Calculated properties

| Crystal | Symmetry | Theory | Electronic mean free path ℓ at T = 300 K calculated with r²SCAN [nm] |
|---|---|---|---|
| ZnAl4 | R-3m, #166 | phonons alone in r2SCAN, at 300 K | 19.5 |
| LiPd6Al | P4/mmm, #123 | phonons alone in r2SCAN, at 300 K | 7.4 |
| YZr2N3 | I4/mmm, #139 | phonons alone in r2SCAN, at 300 K | 5.2 |
| Sc4Se3S2 | C2/m, #12 | phonons alone in r2SCAN, at 300 K | 4.6 |